When In5Ga3S8 [P3m1] is calculated with MACE-MPA-0+D3(BJ) (machine-learned potential), the K0 is 26 GPa.
When Ni6GeSi [P4/mmm] (+2% uniaxial strain along [001]) is calculated with PW91 (remark: doubtful), the density of states N(E) averaged over approximately EF ± 0.2 eV is 0.481 states/eV per atom.
When Ta3Ti3C4Si2 [P3m1] (biaxially strained by +4.5% in the (10-10) plane) is calculated with SevenNet-0 (machine-learned potential), the volume per atom is 13.2 A^3/atom.
When BaSO3 [P21/m] is calculated with HSE06@PBE, the calculated bandgap energy is 5.81 eV.